With r²SCAN, we obtain for an In–Mg defect pair (In_Hf–Mg_Hf) in baddeleyite-type HfO2 (charge -1, atom: O with 1 O at 1.50 Å, 1 Mg at 2.06 Å and 1 Hf at 2.21 Å, 2.1 Å from the defect) a Bader charge of O (ground state) of -0.74 e and a change in the Bader charge of O (from the perfect crystal) of 0.55 e.